First-principles data

DFT-PBE gives a (110)-oriented surface of zincblende GaP (thickness t = 7.8 Å) a mean distance to the nearest neighbour of 2.357 Å, a distance between the film's outermost nuclei of 6.277 Å and a shortest distance between two atoms of 2.345 Å. DFT-PBE predicts that a (10$\bar{1}$0)-oriented surface of Cd$_{2}$MgO$_{3}$ [P$\bar{3}$m1] (thickness t = 5.6 Å) has a mean distance to the nearest neighbour of 2.077 Å, a distance between the film's outermost nuclei of 4.915 Å and a shortest distance between two atoms of 1.979 Å.